| crystal | case | functional | remark | result |
|---|---|---|---|---|
| α-cristobalite SiO2(101) with 4.9 single silanols per nm² | etch step (*O)3Hf(OH) + HF(g) + H2O(g) → (*O)3HfF + H2O(g) + H2O(g) (HF replacing OH, with H2O as the proton's relay; Hf in place of the reacting Si atom), 1.63 nm² cell | r2SCAN+rVV10 | this method missed its lab check on barriers; a barrierless path may exist; the saddle may be that of another motion | activation barrier (from an intermediate) 0.71 eV; ΔE_TS vs. isolated reactants -1.57 eV; reverse activation energy from an intermediate 0.70 eV; max(E_later − E_earlier) over all pairs of states on the reaction pathway, desorption included 1.80 eV |
| Si(100)-(2×1), with one Cl on each dimer atom | etch step (*Si)2SiCl2 + HCl(g) → (*Si)SiCl3 + *SiH (HCl breaking the Si-Si back bond; once the site has reacted with 1 Cl2), 1.18 nm² cell | r2SCAN+rVV10 | this method missed its lab check on barriers; includes the strain of a crowded layer | reaction barrier with respect to the adsorbed reactant 1.56 eV; ΔE_TS (relative to the separated reactants) 1.38 eV; barrier height for the reverse reaction 2.57 eV; effective barrier, defined as the largest rise from any state to a later state 1.56 eV |